Task: estimate the r2SCAN meta-GGA result for AgF4Sb (C2221).
Answer: ε_∞ (r2SCAN) 2.99

Q: What does r2SCAN meta-GGA give for half-Heusler CdLiSb?
A: The ε_∞ (r2SCAN) is 16.13.

Task: estimate the r2SCAN meta-GGA result for KNaO2Zn (C2/m).
Answer: ε_∞ (r2SCAN) 3.14

Q: What does r2SCAN meta-GGA give for Ag2I4Mg (I-42m)?
A: The ε_∞ (r2SCAN) is 4.08.

Q: What does r2SCAN meta-GGA give for Br2Cl2Pb (C2/m)?
A: The ε_∞ (r2SCAN) is 4.54.

Q: What does r2SCAN meta-GGA give for BeCaO4Si (I-4)?
A: The ε_∞ (r2SCAN) is 2.77.

Task: estimate the r2SCAN meta-GGA result for NbO10P2V (P4/n).
Answer: ε_∞ (r2SCAN) 4.21

Task: estimate the r2SCAN meta-GGA result for GaN2P (Pc).
Answer: ε_∞ (r2SCAN) 5.29

Q: What does r2SCAN meta-GGA give for ordered Tl4BSe3Br0.5Cl0.5 (Cm)?
A: The ε_∞ (r2SCAN) is 6.91.

Q: What does r2SCAN meta-GGA give for K2CdSnS4 (I-4)?
A: The ε_∞ (r2SCAN) is 4.20.

Task: estimate the r2SCAN meta-GGA result for CsF7Sb2 (C2).
Answer: ε_∞ (r2SCAN) 2.55

When PbZrO3 (Pbam) is measured, the electronic permittivity is 4.8.
Task: estimate the r2SCAN meta-GGA result for orthorhombic PZO.
Answer: ε_∞ (r2SCAN) 5.65